Simulation summary

At the r2SCAN level, Al5 Re3 Sm4(001) surface in Amm2, orthorhombic shows a surface energy σ of 1.4 J/m².
At the r2SCAN level, Al1 Ge1 Hf1 Zn1(110) surface in Pmmm, orthorhombic shows a surface energy σ of 1.1 J/m².
At the r2SCAN level, Ba1 O3 Ta1(111) surface in Pm3̄m, cubic shows a surface energy σ of 1.5 J/m².
At the r2SCAN level, Al4 Ba4 Si16 Zn3(211) surface in P4̄3n, cubic (remark: perhaps lowered by a distortion) shows a surface energy σ of 0.9 J/m².
According to r2SCAN, the (211) surface of Pb2ZrTiO6 in I4mm (remark: perhaps lowered by a distortion) has a surface energy σ of 1.0 J/m².
According to r2SCAN, Mg1 N4 Ta2 Ti1(101̄0) surface in P3̄m1, trigonal has a surface energy σ of 2.2 J/m².
According to r2SCAN+rVV10, O2 Te1 Y2(103) surface in I4/mmm, tetragonal has a surface energy σ of 1.0 J/m².
At the r2SCAN+rVV10 level, the (310) surface of TlSe-type InGaTe2 in I4/mcm shows a surface energy σ of 0.3 J/m².
According to r2SCAN+rVV10, the (001) surface of Cs2LiScAs2 in P-4m2 has a surface energy σ of 0.2 J/m².
At the r2SCAN+rVV10 level, Ca4 O1 P2(100) surface in I4̄2d, tetragonal (remark: may be polar) shows a surface energy σ of 1.0 J/m².
At the r2SCAN+rVV10 level, the (0001) surface of Sn(SeO3)2 in P-3 shows a surface energy σ of 0.1 J/m².
At the r2SCAN level, the (110) surface of Mg5Ag9 in P4/mmm shows a surface energy σ of 0.9 J/m².